{"compound": "Ti at the (10-12)[1-210] symmetric tilt grain boundary in hcp Ru", "system": "one solute atom per 0.69 nm²", "method": "GGA-PBEsol", "remark": "the same calculation in r2SCAN missed its lab check", "segregation energy from a substitutional site in bulk Ru (negative if bound) (most stable site) [eV]": -0.41}